Calculated properties

At the DFT (PBEsol) level, a neutral vacant indium site (Va_In) (next to 2 S and 2 Se) in CuIn5S4Se4 (P-42m) (28-atom cell, chemical potentials of the pure elements) shows a formation enthalpy of 3.70 eV.
According to DFT (r2SCAN), a neutral Ru-on-Ga antisite in MnRuIrGa (R3m) (32-atom cell, from the pure elements) has a formation enthalpy of 2.58 eV.
At the DFT (r2SCAN) level, a neutral vacant phosphorus site (Va_P) in Y4SnPTe2 (P2/m) (32-atom cell, chemical potentials of the pure elements) shows a formation enthalpy of 4.57 eV.
According to hybrid DFT (HSE06), a neutral vacant sulfur site (Va_S) (site 5 of 9) in Ta2W3S9Se (R3m) (45-atom cell, chemical potentials of the pure elements) (remark: doubtful: it includes the strain energy of another functional's geometry) has a formation enthalpy of 2.57 eV.
According to MS-B86bl, a neutral In vacancy (next to 3 P and 1 Sb) in In2Ga4P3Sb3 (P3m1) (48-atom cell, from the pure elements) (remark: doubtful: it includes the strain energy of another functional's geometry) has a formation enthalpy of 2.81 eV.
According to DFT (r2SCAN), a neutral vacant germanium site (Va_Ge) in TaRuGe (P-6m2) (36-atom cell, chemical potentials of the pure elements) has a formation enthalpy of 2.78 eV.
At the MS-B86bl level, a neutral Pd vacancy (site 2 of 3) in Pd5Au2Ag (Pbam) (32-atom cell, from the pure elements) (remark: doubtful: it includes the strain energy of another functional's geometry) shows a formation enthalpy of 1.26 eV.
According to DFT (PBEsol), neutral interstitial magnesium (Mg_i) in Mg7TiH16 (Fm-3m) (24-atom cell, chemical potentials of the pure elements) has a formation enthalpy of 2.66 eV.
At the TM level, neutral interstitial scandium (Sc_i) in Sc5CO5 (C2/m) (33-atom cell, chemical potentials of the pure elements) (remark: doubtful: it includes the strain energy of another functional's geometry) shows a formation enthalpy of -0.92 eV.
At the DFT (PBEsol) level, a neutral vacant oxygen site (Va_O) (site 7 of 8) in ordered Cd0.5Zn0.5O (Cm) (32-atom cell, chemical potentials of the pure elements) shows a formation enthalpy of 2.25 eV.
At the MACE-MPA-0 (machine-learned potential) level, a neutral O vacancy (site 4 of 6) in SnTaNbO6 (Cm) (27-atom cell, from the pure elements) shows a formation enthalpy of 4.62 eV.
At the DFT (r2SCAN) level, a neutral vacant magnesium site (Va_Mg) in Mg2Au4AgAl (R-3m) (32-atom cell, chemical potentials of the pure elements) shows a formation enthalpy of 1.45 eV.